Simulation summary

MnC₆S (Amm2)
functional: r2SCAN+rVV10
magnetisation μ₀M with spins free to rotate: 0.00 T
net magnetic moment per magnetic atom with unconstrained spin directions: 0.00 μB

LaY2P3 (Immm)
functional: r2SCAN+rVV10
net magnetization: 0.00 Bohr magnetons per atom